Computed values

PET-MAD-S 1.6+D3(BJ) (machine-learned potential) run on TiSn₃SSe₇ (space group P3m1), +1.5% biaxial strain in the (0001) plane, other dimensions held finished: energy relative to the unstrained cell = 5.011 meV/atom, mean in-plane stress, positive in tension = 2.084 GPa
PBEsol run on C40 CrSi2 (space group P6222), +1% uniaxial strain along [0001] finished: energy relative to the unstrained cell = 1.330 meV/atom, uniaxial stress, positive in tension = 3.733 GPa
r2SCAN run on Cu2CdSiSe2Te2 (space group Fmm2), -1.5% biaxial strain in the (100) plane finished: energy relative to the unstrained cell = 3.806 meV/atom, mean in-plane stress, positive in tension = -1.573 GPa
r²SCAN+D3(BJ) run on ZrGeO₄ (space group P4/nbm), +2% biaxial strain in the (001) plane, other dimensions held finished: energy relative to the unstrained cell = 13.44 meV/atom, mean in-plane stress, positive in tension = 10.04 GPa